DFT results

HfO2/SiO2 on a (001)-oriented silicon substrate, Hf atom (bonded to 5 O at 1.98 to 2.29 Å; 2.1 Å from the defect's centre; 1.2 Å into the amorphous HfO2 from the SiO2/HfO2 interface nearest the channel's upper face) at an O vacancy (charge 0; 2.7 Å into the amorphous HfO2 from the SiO2/HfO2 interface nearest the channel's upper face) in a stack by r2SCAN ΔSCF on HSE06 geometries (remark: atoms' shifts narrowly missed their lab check; one small model of the interface; without the defect, a final state kept from drawing electrons into an empty level; a final state kept from drawing electrons into an empty level; the frozen core made Hf's shifts 21% too large in test molecules) => core-level Hf 4f binding-energy shift (relative to the same atom without the defect) -0.66 eV
all-amorphous HfO2-on-Al2O3 stack, Hf atom (bonded to 5 O at 1.97 to 2.11 Å; 6.0 Å from the defect's centre; 0.8 Å into the amorphous HfO2 from the interface) at interstitial H (charge +1; 1.9 Å into the amorphous Al2O3 from the interface) in a stack by HSE06 ΔSCF (remark: atoms' shifts narrowly missed their lab check; one small model of the interface; the frozen core made Hf's shifts 21% too large in test molecules) => core-level Hf 4f binding-energy shift (relative to the same atom without the defect) 0.14 eV
m-phase HfO2(001) on an amorphous SiO2 layer, Hf atom (bonded to 6 O at 2.05 to 2.39 Å; 2.0 Å from the defect's centre; 6.3 Å into the monoclinic HfO2 from the other interface) at an O vacancy (charge 0; 5.9 Å into the monoclinic HfO2 from the interface) in a stack by HSE06 ΔSCF (remark: atoms' shifts narrowly missed their lab check; one small model of the interface; the frozen core made Hf's shifts 21% too large in test molecules) => core-level Hf 4f binding-energy shift (relative to the mean line inside the monoclinic HfO2 without the defect) -0.51 eV
amorphous HfO2 on monolayer WSe2, Hf atom (bonded to 6 O at 1.97 to 2.29 Å; 3.3 Å from the defect's centre; 3.2 Å into the amorphous HfO2 from the interface) at an O vacancy with added F (charge +1; 0.5 Å into the amorphous HfO2 from the interface) in a stack by r2SCAN ΔSCF on HSE06+D3(BJ) geometries (remark: atoms' shifts narrowly missed their lab check; one small model of the interface; includes a wider rearrangement of the stack; atoms move off their sites; the frozen core made Hf's shifts 21% too large in test molecules) => core-level Hf 4f binding-energy shift (relative to the mean line inside the amorphous HfO2 without the defect) -0.21 eV
HfO2 on GaN(0001), Hf atom (bonded to 7 O at 1.96 to 2.69 Å; 2.3 Å from the defect's centre; 2.0 Å into the amorphous HfO2 from the interface at the Ga face (0001) of GaN) at an O vacancy (charge +2; 2.5 Å into the amorphous HfO2 from the interface at the Ga face (0001) of GaN) in a stack by PBEsol ΔSCF on HSE06 geometries (remark: atoms' shifts narrowly missed their lab check; one small model of the interface; the frozen core made Hf's shifts 21% too large in test molecules) => core-level Hf 4f binding-energy shift (relative to the mean line inside the amorphous HfO2 without the defect) 0.67 eV, initial-state part of the Hf 4f shift (relative to the mean line inside the amorphous HfO2 without the defect) 0.70 eV, final-state (screening) part of the Hf 4f shift (relative to the mean line inside the amorphous HfO2 without the defect) -0.03 eV
all-amorphous HfO2-on-InGa3Zn2O8 stack, Hf atom (bonded to 5 O at 1.94 to 2.41 Å and 1 F at 1.99 Å; bonded to the added F; 0.6 Å into the amorphous HfO2 from the interface) at an O vacancy with added F (charge +1; 1.1 Å into the amorphous InGa3Zn2O8 from the interface) in a stack by r2SCAN ΔSCF on HSE06 geometries (remark: atoms' shifts narrowly missed their lab check; one small model of the interface; includes a wider rearrangement of the stack; the frozen core made Hf's shifts 21% too large in test molecules) => core-level Hf 4f binding-energy shift (relative to the mean line inside the amorphous HfO2 without the defect) 0.30 eV
monoclinic HfO2 [P21/c], interstitial W, charge +4, atom: Hf with 7 O at 2.01 to 2.34 Å and 1 W at 2.51 Å, 2.5 Å from the defect by HSE06 ΔSCF on r2SCAN geometries (remark: such values missed their lab check, which had only other elements; the ground state's spin is unsure; the frozen core may make Hf's shifts 10 to 20% too large) => core-level Hf 4f binding-energy shift (relative to the perfect crystal) -0.12 eV
alpha-Al2O3 [R-3c], (V_Al–Hf_Al) defect complex, charge -2, atom: Hf with 6 O at 1.89 to 2.24 Å, part of the defect by HSE06 ΔSCF on r2SCAN geometries (remark: such values missed their lab check, which had only other elements; the frozen core may make Hf's shifts 10 to 20% too large) => core-level Hf 4f binding-energy shift (relative to Hf on Al's site at charge +1) -1.15 eV
amorphous HfO2 on monolayer MoS2, Hf atom (bonded to 5 O at 1.95 to 2.24 Å and 1 F at 2.18 Å; bonded to the added F; 2.3 Å into the amorphous HfO2 from the interface) at an O vacancy with added F (charge +1; 1.0 Å into the amorphous HfO2 from the interface) in a stack by PBEsol ΔSCF on HSE06+D3(BJ) geometries (remark: atoms' shifts narrowly missed their lab check; one small model of the interface; the frozen core made Hf's shifts 21% too large in test molecules) => core-level Hf 4f binding-energy shift (relative to the same atom without the defect) 0.65 eV, initial-state part of the Hf 4f shift (relative to the same atom without the defect) 0.60 eV, final-state (screening) part of the Hf 4f shift (relative to the same atom without the defect) 0.05 eV
HfZrO4 [Pc], (V_O–Y_Hf) defect complex, polar orthorhombic phase, Hf and Zr in alternate (001) planes, charge -1, on the O site with 2 Hf at 2.12 to 2.24 Å and 2 Zr at 2.15 to 2.26 Å, atom: Hf with 6 O at 2.04 to 2.28 Å, 2.3 Å from the defect by PBEsol ΔSCF on r2SCAN geometries (remark: such values missed their lab check, which had only other elements; the frozen core may make Hf's shifts 10 to 20% too large) => core-level Hf 4f binding-energy shift (relative to the perfect crystal) -0.67 eV
o-Hf0.5Zr0.5O2(100)/a-SiO2 heterostructure, Hf atom (bonded to 6 O at 2.03 to 2.22 Å; 2.1 Å from the defect's centre; 6.4 Å into the orthorhombic Hf0.5Zr0.5O2 from the interface) at an O vacancy (charge 0; 5.9 Å into the orthorhombic Hf0.5Zr0.5O2 from the interface) in a stack by HSE06 ΔSCF (remark: atoms' shifts narrowly missed their lab check; one small model of the interface; the alloy is an ordered stand-in; the frozen core made Hf's shifts 21% too large in test molecules) => core-level Hf 4f binding-energy shift (relative to the mean line inside the orthorhombic Hf0.5Zr0.5O2 without the defect) -0.62 eV
Ge(001)–HfO2 interface, Hf atom (bonded to 6 O at 1.95 to 2.40 Å and 1 F at 2.43 Å; bonded to the added F; 2.2 Å into the amorphous HfO2 from the interface) at a Ge dangling bond (backed by three Ge) with added F (charge 0; at the interface) in a stack by PBEsol ΔSCF on HSE06 geometries (remark: atoms' shifts narrowly missed their lab check; one small model of the interface; the frozen core made Hf's shifts 21% too large in test molecules) => core-level Hf 4f binding-energy shift (relative to the same atom without the defect) 0.16 eV, initial-state part of the Hf 4f shift (relative to the same atom without the defect) 0.14 eV, final-state (screening) part of the Hf 4f shift (relative to the same atom without the defect) 0.02 eV
amorphous HfO2 on amorphous In3GaZn2O8, Hf atom (bonded to 5 O at 1.99 to 2.18 Å and 1 Zn at 3.06 Å; 2.0 Å from the defect's centre; at the interface) at an O vacancy (charge 0; 0.1 Å into the amorphous HfO2 from the interface) in a stack by HSE06 ΔSCF (remark: atoms' shifts narrowly missed their lab check; one small model of the interface; the frozen core made Hf's shifts 21% too large in test molecules) => core-level Hf 4f binding-energy shift (relative to the mean line inside the amorphous HfO2 without the defect) -0.41 eV
HfO2/SiO2 gate stack on Si0.75Ge0.25(001) biaxially strained to Si, Hf atom (bonded to 6 O at 1.95 to 2.49 Å; 0.8 Å into the amorphous SiO2 from the SiO2/HfO2 interface nearest the channel's lower face) in a stack by r2SCAN ΔSCF on HSE06 geometries (remark: atoms' shifts narrowly missed their lab check; one small model of the interface; the alloy is an ordered stand-in; a final state kept from drawing electrons into an empty level; the frozen core made Hf's shifts 21% too large in test molecules; includes this model's interface dipole) => core-level Hf 4f binding-energy shift (relative to the mean line inside the amorphous HfO2) 0.47 eV
cubic Y2O3 [Ia-3], Hf on Y's site next to a vacancy of Y, charge -2, on the Y site with 6 O at 2.28 Å and the Y site with 6 O at 2.25 to 2.33 Å, atom: Hf with 6 O at 1.99 to 2.26 Å, part of the defect by r2SCAN ΔSCF (remark: such values missed their lab check, which had only other elements; the frozen core may make Hf's shifts 10 to 20% too large) => core-level Hf 4f binding-energy shift (relative to Hf on Y's site at charge +1) -1.06 eV, initial-state part of the Hf 4f shift (relative to Hf on Y's site at charge +1) -1.07 eV, final-state (screening) part of the Hf 4f shift (relative to Hf on Y's site at charge +1) 0.01 eV
amorphous HfO2 capacitor with W(110) electrodes and 6.2 excess O atoms per nm², Hf atom (bonded to 6 O at 2.05 to 2.42 Å and 1 N at 2.10 Å; bonded to the added N; 3.0 Å into the amorphous HfO2 from the electrode's outer plane) at N on O's site (1.3 Å outside the electrode's outer plane) in a stack by LAK ΔSCF on r2SCAN geometries (remark: atoms' shifts narrowly missed their lab check; one small model of the interface; the stack has a lower, rebuilt form; without the defect, a final state screened by an electron from the metal, up to 1 eV under the poorly screened one; a final state screened by an electron from the metal, up to 1 eV under the poorly screened one; the frozen core made Hf's shifts 21% too large in test molecules) => core-level Hf 4f binding-energy shift (relative to the same atom without the defect) -0.34 eV
monoclinic HfO2(010) between Pt(111) electrodes, Hf atom (bonded to 4 O at 1.97 to 2.08 Å, 1 Pt at 2.67 Å and 1 N at 2.74 Å; bonded to the added N; 2.5 Å into the monoclinic HfO2(010) from the electrode's outer plane) at interstitial N (1.2 Å outside the electrode's outer plane) in a stack by r2SCAN ΔSCF (remark: atoms' shifts narrowly missed their lab check; one small model of the interface; the shift's zero is unsure by a few tenths of an eV; the frozen core made Hf's shifts 21% too large in test molecules) => core-level Hf 4f binding-energy shift (relative to the mean line 3 to 5.5 Å from the metal in the monoclinic HfO2(010) without the defect) -0.43 eV